First-principles data

Q: What does DFT (r2SCAN) give for the Σ3 (11-1)/(-1-15)[1-10] asymmetric tilt grain boundary in fcc Cu (uniaxial tension normal to the boundary at 0 K, in-plane lattice fixed, 39-site bicrystal, narrowest width 2.5 Å, boundary spacing 14 Å, 450 eV plane-wave cutoff, strain relative to the clean bicrystal's length)?
A: The interatomic distance of the Cu-Cu pair the load elongates most, at the ideal strength point is 4.15 angstrom, the largest empty-sphere radius at the maximum stress, measured to nuclear centers is 2.2 angstrom and the maximum sideways shift between adjacent atoms at the stress peak is 0.6 angstrom.

Q: What does HISS give for Ga-site Sn next to In-site W in InGaZnO4 in No. 10 (ordered-cation cell, In site, coordination number 6 (O), d_avg = 2.19 Å, M = 1 μB (q = +3), M = 2 μB (q = +2)) (remark: the same atoms are lower as another defect; the pair isn't bound at some charges)?
A: The mass-weighted structural difference ΔQ = (Σ m_i ΔR_i²)^½ between charge states +3 and +2 is 2.71 amu^½ Å and the maximum displacement of any atom between the q = +3 and q = +2 geometries is 0.13 angstrom.

Task: estimate the DD-r2SCAN + one-dimensional multiphonon theory with HSE06 coupling result for O-site Se in monoclinic ZrO2 in No. 14 (O site in a shell of 3 Zr, mean radius 2.09 Å, charge states +4 and +3 with net moments of 0 μB and 1 μB respectively, the +4 state being metastable) (remark: it has rearranged away from the named sites; one charge is never the lowest (negative U); other routes probably dominate; depends on where the coupling is taken; such values missed their lab check badly, and real capture can be far faster).
Answer: direct multiphonon electron capture cross-section at 300 K, charge state +4 1.7e-22 cm²

Q: What does ωB97M-V/SMD//B3LYP-D4 give for Si-O scission by HO2⁻(aq) (no O-O scission in the anion, SiO2 modeled as the cluster Si(OSiH3)2(OH)-OH) (with 3 extra explicit water molecules and 1 M etchant, via an associative route) (remark: this method missed its lab check)?
A: The electronic energy of the entrance-channel complex relative to the separated-reactant asymptote is -85.5 kJ mol⁻¹, the ΔE_elec of TS1 (Si-O formation) vs. separated reactants is -43.2 kJ mol⁻¹, the electronic energy of INT1 (adduct) relative to the isolated reactants is -75.0 kJ mol⁻¹, the electronic energy of the hydrogen-transfer transition state (TS2) referenced to the infinitely separated reactants is -16.7 kJ mol⁻¹, the INT2 (adduct) electronic energy relative to infinitely separated reactants is -15.6 kJ mol⁻¹ and the ΔE_el of the Si–O bond-breaking transition state TS3 vs. separated reactants is -11.9 kJ mol⁻¹.

Q: What does PBEsol on HSE06 geometries give for Ga on Mg's site next to Ga on Mg's site in MgO in Fm-3m (charge -1, spin 1/2, about C2h symmetry, nucleus: Mg with 6 O at 2.01 to 2.12 Å, 4.45 Å from the atom with the most spin, mean of 2 alike) (remark: this charge is never the stable one; the isotropic part lacks core polarization)?
A: The isotropic part of the ²⁵Mg hyperfine tensor is -2.69 MHz and the ²⁵Mg axial hyperfine parameter b (A∥ = a + 2b) is -0.25 MHz.

Task: estimate the G0W0@ωB97X-D3(BJ)//ωB97X-D3(BJ) result for gaseous BH2Ph (name: phenylborane) (remark: not checked against measurements).
Answer: electron binding energy of occupied level 13, numbered downward from the highest with degenerate levels taken together 23.7 eV and electron binding energy of occupied level 14, numbered downward from the highest with degenerate levels taken together 26.5 eV

Q: What does DFT (r2SCAN) give for brittle cleavage parallel to the (100) crystallographic plane of MgAl2O4 in No. 227 (spinel structure, O/Mg-terminated cut between atomic layers 0.90 Å apart)?
A: The dangling-bond density of the as-cut surface is 18.4 per nm² and the constrained (uniaxial-strain) modulus M normal to the plane is 288 GPa.

Q: What does r2SCAN+rVV10 give for a MoSSe/MoSSe bilayer whose lower layer has its S side up and upper layer its S side down (Se-Mo-S then S-Mo-Se from the bottom), stacked midway between AbA BcB and AbA CaC (layers pressed together at 4 GPa, registry given from bottom to top, anions as capital letters) (remark: not checked against measurements)?
A: The ΔH relative to AbA BcB is 38.12 meV per unit cell and the interlayer separation measured between the facing planes of atoms is 2.828 angstrom.